Hf4GaC2Bi [P-6m2] was studied in r2SCAN, where its mean Bader basin volume V_Bader of Hf equals 13.9 Å3, its mean Bader basin volume V_Bader of Ga equals 24.4 Å3, its mean Bader basin volume V_Bader of C equals 14.4 Å3 and its mean Bader basin volume V_Bader of Bi equals 28.4 Å3.

Within r2SCAN, Ce2TaIr4Si3 [P-4m2] is found to have a plasma frequency of 1.37 eV, a root-mean-square Fermi velocity of 1.20 ×10⁵ m/s, a resistivity–mean free path product (ρλ) of 42.0 ×10⁻¹⁶ Ω m², an ω_p,min of 0.72 eV, a maximum Drude plasma frequency of 1.60 eV and a ρλ along the most favorable axis of 32.3 ×10⁻¹⁶ Ω m².

PdCu3Ga3 [P63/m] was studied in r2SCAN, where its N(E_F) equals 0.23 per eV per atom.

YCu2Au4Al [R-3m] was studied in r2SCAN, where its occupation n_3p per Al atom equals 2.6 and its band center ε_3p − E_F of occupied Al states equals -4.72 eV.

Within r2SCAN+rVV10 shifted to the HSE06 gap, Rb2Sc2USe6 [C2/m] is found to have a long-wavelength index of refraction of 2.25, a high-frequency dielectric constant of 5.08, a real part of the complex refractive index at 589 nm of 2.39, a birefringence in the long-wavelength limit of 0.209, a birefringence Δn at 589 nm of 0.298 and a direct-transition absorption onset at α = 1 × 10⁴ cm⁻¹ of 2.44 eV.

InGaRhS4 [Imma] was studied in r2SCAN, where its single-crystal elastic constant C44 equals 42.3 GPa, its single-crystal elastic constant C55 equals 37.5 GPa and its single-crystal elastic constant C66 equals 22.3 GPa.

Al2GeS4 [C2/m] was studied in r2SCAN, where its DOS effective mass m_d* of the conduction band equals 0.61 m0, its 300 K effective density of conduction-band states N_C equals 1.2e+19 cm⁻³, its splitting between the lowest and second-lowest conduction bands equals 1.22 eV, its hole effective mass equals 0.28 m0, its density of states effective mass of holes equals 0.35 m0 and its valence band effective density of states N_v at 300 K equals 5.3e+18 cm⁻³.

KEuPSe4 [P21/m] was studied in r2SCAN+rVV10, where its avg. Bader charge (K) equals 0.83 e, its avg. Bader charge (Eu) equals 1.50 e, its avg. Bader charge (P) equals 0.53 e and its avg. Bader charge (Se) equals -0.72 e.

WRu7 [P-6m2] was studied in r2SCAN, where its DOS at E_F with SOC equals 0.77 per eV per atom and its cohesive energy E_c including the spin-orbit interaction equals 6.33 eV per atom.

Within r2SCAN, Zr2TiZnN [P4/mmm] is found to have a bulk elastic modulus of 153 GPa.

C2H8Ag2ClN5O3S2 [P-1] was studied in r2SCAN + spin-orbit coupling, where its spin-splitting energy ΔE (VB) equals 0.00 meV, its spin-splitting parameter α of the valence band equals 0.00 eV Å, its conduction-band spin splitting equals 0.00 meV and its linear spin-splitting coefficient of the conduction band equals 0.00 eV Å.

Within r2SCAN, Cs2(PF6)I [R-3m] is found to have an avg. Bader charge (Cs) of 0.90 e, an avg. Bader charge (P) of 4.00 e, an avg. Bader charge (I) of -0.82 e and an avg. Bader charge (F) of -0.83 e.

Sc4Ir5Zn [P4/mmm] was studied in r2SCAN, where its mean Bader basin volume V_Bader of Sc equals 9.3 Å3, its mean Bader basin volume V_Bader of Ir equals 22.3 Å3 and its mean Bader basin volume V_Bader of Zn equals 10.4 Å3.

Y2Sc3Rh2 [C2/m] was studied in r2SCAN, where its resistivity × MFP, worst axis equals 28.8 ×10⁻¹⁶ Ω m² and its transport spin polarization P_t equals 24 %.

Within r2SCAN, Sr2NiRuIn4 [Amm2] (remark: metallic, and in good metals electrons carry most of the heat) is found to have a Pugh's ratio B/G of 1.87, a longitudinal sound velocity v_L of 3.60 km s⁻¹, a shear-wave speed c_s of 2.01 km s⁻¹, an average sound velocity of 2.24 km s⁻¹, a Θ_D of 231 K and a minimum lattice thermal conductivity κ_min of 0.51 W/(m K).

InGa2Sn2 [P4/mbm] was studied in r2SCAN, where its resistivity × MFP, worst axis equals 10.8 ×10⁻¹⁶ Ω m².

Ca2YHfAs4 [P2/m] was studied in r2SCAN, where its heat of formation equals -1.40 eV per atom.

Hf2GaGe [P21/m] was studied in r2SCAN, where its single-crystal elastic constant C46 equals 33.3 GPa.

Zr3PbO [Cmcm] was studied in r2SCAN, where its occupation n_4d per Zr atom equals 3.0, its band center ε_4d − E_F of occupied Zr states equals -2.17 eV, its occupation n_6s per Pb atom equals 1.4, its band center ε_6s − E_F of occupied Pb states equals -9.79 eV, its occupation n_6p per Pb atom equals 3.0 and its band center ε_6p − E_F of occupied Pb states equals -3.10 eV.

Within r2SCAN, Sc3Pt2Sn3 [P-62m] is found to have a modulus of rigidity of 47.9 GPa, a modulus of elasticity in tension of 124 GPa, a ν of 0.30, a density of 8.97 g/cm³, a B of 101 GPa and an A^U of 0.44.

Within r2SCAN shifted to the HSE06 gap, K2La4Cu4S9 [C2/m] is found to have a refractive index at 589 nm at 32° to the c axis of 2.61, an index of refraction at 50° to the a-axis for a wavelength of 589 nm of 2.66 and an index of refraction for b-polarized light (589 nm) of 2.70.

Ba2Ni3N2 [Aea2] was studied in r2SCAN, where its B equals 72.9 GPa.

Within HSE06, Rb6MnCl8 [Fm-3m] is found to have a calculated band gap E_g of 4.89 eV.

Within r2SCAN, NbW5 [Cmmm] is found to have a d_NN(W–W) of 2.73 Å and a shortest Nb–W bond length of 2.76 Å.

Within r2SCAN+rVV10, GeOSe [C2] is found to have a pressure derivative of the band gap of -156 meV/GPa, a calculated derivative of the band gap with respect to ln V of 2.49 eV, a calculated derivative of the smallest direct gap with respect to ln V of 1.87 eV and a B of 16.0 GPa.

La2NiInO6 [P21/c] was studied in HSE06, where its calculated band gap E_g equals 1.79 eV.

Within r2SCAN, WFeB4 [P-6m2] is found to have an ε′(633 nm) of 4.1 and an imaginary part of the relative permittivity at 633 nm of 21.

PtCrSnO6 [P42nm] was studied in r2SCAN, where its avg. Bader charge (Pt) equals 1.76 e, its avg. Bader charge (Cr) equals 2.07 e, its avg. Bader charge (Sn) equals 2.62 e and its avg. Bader charge (O) equals -1.07 e.

SrPdAlGe2 [I-4m2] was studied in r2SCAN, where its shortest Al–Ge bond length equals 2.58 Å, its shortest Pd–Ge bond length equals 2.58 Å and its shortest Sr–Ge bond length equals 3.27 Å.

Within r2SCAN, Ti3MoCo2 [P4/mmm] is found to have an absorptive part of the interband relative permittivity at 0.5 eV of 65, an absorptive part of the interband relative permittivity at 0.75 eV of 60, an absorptive part of the interband relative permittivity at 1 eV of 48, an absorptive part of the interband relative permittivity at 1.25 eV of 32, an absorptive part of the interband relative permittivity at 1.5 eV of 27 and an absorptive part of the interband relative permittivity at 2 eV of 27.

Sc8CSe3S3 [R-3m] was studied in r2SCAN, where its occupation n_3d per Sc atom equals 2.0, its band center ε_3d − E_F of occupied Sc states equals -2.99 eV, its occupation n_2p per C atom equals 3.5, its band center ε_2p − E_F of occupied C states equals -2.90 eV, its occupation n_4p per Se atom equals 4.8 and its band center ε_4p − E_F of occupied Se states equals -4.85 eV.

Within r2SCAN, Ti5SiSb3 [P63/mcm] is found to have an avg. Bader charge (Ti) of 1.11 e, an avg. Bader charge (Si) of -1.25 e and an avg. Bader charge (Sb) of -1.44 e.